Computed values

GaHf2Pt2Sb [I-42d] by DFT-r2SCAN => distance to the next valence band 0.00 eV
K3Pr2Se6Tb [C2/m] by r2SCAN+rVV10 => distance to the next valence band 0.00 eV
Na2S4SnSr [R3c] by DFT-r2SCAN => distance to the next valence band 0.00 eV
BrF2K2Na [P4/mmm] by DFT-r2SCAN => distance to the next valence band 0.00 eV
CsF6HgSc [P312] by DFT-r2SCAN => distance to the next valence band 0.00 eV
C20H10F10 [P-1] by r2SCAN+rVV10 => distance to the next valence band 0.86 eV
AgBr6K2Rh [P-3m1] by r2SCAN+rVV10 => distance to the next valence band 0.00 eV
BiRh2SbZr2 [Pm] by DFT-r2SCAN => distance to the next valence band 0.00 eV
Ag3S2Se2V [Cmm2] by r2SCAN+rVV10 => distance to the next valence band 0.00 eV
Cl6Cs2GeZn [Fm-3m] by r2SCAN+rVV10 => distance to the next valence band 1.23 eV
Bi2S6Sr5Te2 [P-3m1] by r2SCAN+rVV10 => distance to the next valence band 0.44 eV
Bi4Nb2O11 [P-1] by DFT-r2SCAN => distance to the next valence band 0.01 eV
BaSn2F6 [C2/c] by DFT-r2SCAN => distance to the next valence band 0.37 eV
C10H8N8Pt [C2/c] by r2SCAN+rVV10 => distance to the next valence band 0.00 eV
Cl6HgLi2Zn [R3] by DFT-r2SCAN => distance to the next valence band 0.00 eV
In2GeSe4 [C2/m] by r2SCAN+rVV10 => distance to the next valence band 0.86 eV
F4Li2Zn [C2/m] by DFT-r2SCAN => distance to the next valence band 0.00 eV
indium sesquioxide (In2O3) [R3m] by DFT-r2SCAN => distance to the next valence band 0.20 eV
zirconium(IV) molybdate (ZrMo2O8) [C2/c] by DFT-r2SCAN => distance to the next valence band 0.00 eV
Rb2ReH9 [P-62m] by DFT-r2SCAN => distance to the next valence band 0.00 eV
Ac2CeO8U [P2/m] by DFT-r2SCAN => distance to the next valence band 0.08 eV
C5H3AgBrNO3S [C2/c] by r2SCAN+rVV10 => distance to the next valence band 0.00 eV
(C2H5N4)(NO3) [Cc] by r2SCAN+rVV10 => distance to the next valence band 0.00 eV
LiO4PtRh [Imma] by DFT-r2SCAN => distance to the next valence band 0.00 eV